formula	symmetry	system	method	remark	result
monoclinic HfO2(010) between TiN(001) electrodes with 7.5 more O per nm²	-	Ti atom (bonded to 5 N at 1.91 to 2.09 Å; 2.1 Å from the defect's centre; 0.4 Å into the electrode from the electrode's outer plane) at an O vacancy (1.6 Å into the monoclinic HfO2(010) from the electrode's outer plane) in a stack	PBEsol ΔSCF on r2SCAN geometries	atoms' shifts narrowly missed their lab check; one small model of the interface; a lower structure may be missing	ΔBE (Ti 2p, same atom, with defect minus without) -0.40 eV; Ti 2p initial-state shift referenced to the same atom without the defect -0.15 eV; final-state relaxation contribution to the Ti 2p BE shift vs. the same atom with no defect -0.25 eV
anatase TiO2	I41/amd	N on O's site, charge -1, atom: Ti with 1 N at 1.92 Å and 5 O at 1.94 to 2.12 Å, 1.9 Å from the defect	r2SCAN ΔSCF	such values missed their lab check, which had only other elements	Ti 2p core-level binding energy shift from the defect-free crystal -0.70 eV; initial-state contribution to the Ti 2p core-level shift relative to the perfect crystal -0.61 eV; ΔEB(Ti 2p) due to final-state effects (vs. the pristine host) -0.09 eV